Calculated properties

K2HfF6 [P-3] / r²SCAN+rVV10 / E<sub>f</sub> -3.72 eV atom⁻¹
Ga<sub>2</sub>Zr<sub>2</sub>Hf [P4/mbm] / r²SCAN / E<sub>f</sub> -0.60 eV atom⁻¹
Ir<sub>2</sub>KB<sub>2</sub> [I4/mmm] / r²SCAN / E<sub>f</sub> -0.34 eV atom⁻¹
CaThF6 [I213] / r²SCAN / E<sub>f</sub> -4.30 eV atom⁻¹
Cu<sub>3</sub>RbTe<sub>2</sub> [C2/m] / r²SCAN / E<sub>f</sub> -0.40 eV atom⁻¹
CaTeO<sub>3</sub> [P2<sub>1</sub>/c] / r²SCAN+rVV10 / E<sub>f</sub> -2.16 eV atom⁻¹; vs measured: CaTeO3 (phase not stated): formation enthalpy = -1123 kJ/mol, or -2.328 eV/atom
NbO<sub>4</sub>Cl [Pc] / r²SCAN+rVV10 / E<sub>f</sub> -1.53 eV atom⁻¹
A15 SnMo<sub>3</sub> [Pm-3n] / r²SCAN / E<sub>f</sub> 0.06 eV atom⁻¹
Ca<sub>2</sub>CO<sub>3</sub>I<sub>2</sub> [P321] / r²SCAN / E<sub>f</sub> -2.18 eV atom⁻¹
Heusler BiPd<sub>2</sub>Y / GGA-PBE / E<sub>f</sub> -0.74 eV atom⁻¹
RhZrSi [P-62m] / r²SCAN / E<sub>f</sub> -1.12 eV atom⁻¹
Sn<sub>3</sub>BaLi [R-3m] / r²SCAN / E<sub>f</sub> -0.52 eV atom⁻¹
WInKO<sub>4</sub> [C2/m] / r²SCAN+rVV10 / E<sub>f</sub> -2.05 eV atom⁻¹
In<sub>3</sub>P<sub>2</sub>SCl [Pmn2<sub>1</sub>] / r²SCAN+rVV10 / E<sub>f</sub> -0.62 eV atom⁻¹
AlScB<sub>4</sub> [P6/mmm] / GGA-PBEsol / E<sub>f</sub> -0.48 eV atom⁻¹
SrSnGeSe4 [Ama2] / r²SCAN+rVV10 / E<sub>f</sub> -0.95 eV atom⁻¹